| crystal | space group | case | functional | remark | result |
|---|---|---|---|---|---|
| AuKSe2Te | C2/c | - | DFT-r2SCAN | - | lowest Γ-point phonon frequency excluding acoustic modes (imaginary reported as negative) 26.77 1/cm |
| Ta2FeCu | P4/mmm | on the lattice of Hf2FeCu | r²SCAN-L | - | computed band-gap energy 0.00 eV |
| O6RuSr2Ti | Fm-3m | - | PET-OMat-S (machine-learned potential) | without LO-TO splitting | highest-frequency Γ mode without LO–TO splitting 778 1/cm |
| B2Ni3Pd | Fmm2 | - | DFT-r2SCAN | - | longest Ni bond length in the first coordination shell 2.212 angstrom |
| Sc5SeTe4 | R-3m | - | DFT-HSE06 | - | volume 24.1 Å³ per atom |
| Cd2Hg2S3Se | Pm | - | DFT-r2SCAN | - | CBM effective mass 0.05 m₀ |
| FeNiPt10 | P2/m | - | DFT-PBEsol | not the ground state | electronic DOS in a window of about ±0.4 eV centered on the Fermi energy 1.073 states/eV per atom; spin polarisation near the Fermi level -7.49 %; highest spin magnetic moment among all atomic sites 3.257 μ_B |
| YScH2ClI3 | P3m1 | - | HSE06+D3 | - | computed direct gap Eg,dir 3.078 eV |